Task: estimate the PBE+D2 result for a slab cut parallel to the (001) plane of Fe₂MgO₃ (around 13 angstroms thick, outermost iron swapped out for cobalt).
Answer: density of states within about 0.2 eV of the Fermi level 0.673 states/eV per atom, spin polarisation near the Fermi level -87.18 % and largest spin moment on one atom 3.437 μB